| Compound | Case | Method | Remark | In-plane stress along the cell's 3.10 Å edge (of the equally strained bulk crystal, positive if tensile) [GPa] | In-plane stress perpendicular to the cell's 3.10 Å edge (of the equally strained bulk crystal, positive if tensile) [GPa] | In-plane shear stress magnitude along the cell's 3.10 Å edge (of the equally strained bulk crystal) [GPa] | Surface stress along the cell's 3.10 Å edge (positive if tensile) [N/m] | Surface stress perpendicular to the cell's 3.10 Å edge (positive if tensile) [N/m] | Magnitude of the shear surface stress along the cell's 3.10 Å edge [N/m] |
|---|---|---|---|---|---|---|---|---|---|
| unsupported slab model of β-Ga2O3(001) built from 6 cation layers of the C2/m crystal | indexed using lattice parameters 12.2, 3.0 and 5.8 Å, applied biaxial strain of +2%, nothing adsorbed | r²SCAN+rVV10 | not checked against measurements | 8.29 | 5.57 | 0.00 | -7.62 | -0.57 | 0.02 |